First-principles data

amorphous Si56Ba31Zr13 oxide by r2SCAN (remark: a learned potential made the glass) => static dielectric constant 9.79
amorphous indium hafnium zinc oxide (In₀.₅₆Hf₀.₂₈Zn₀.₁₆O₁.₅₆) by r2SCAN (remark: a learned potential made the glass) => static dielectric constant 18.4
amorphous aluminum lanthanum hafnium oxide (Al₀.₄₁La₀.₃₁Hf₀.₂₈O₁.₆₄) by r2SCAN (remark: a learned potential made the glass) => static dielectric constant 16.2
amorphous tin indium germanium silicon oxide (Sn₀.₃₃In₀.₂₉Ge₀.₂₅Si₀.₁₃O₁.₈₅₅) by r2SCAN (remark: a learned potential made the glass) => static dielectric constant 11.6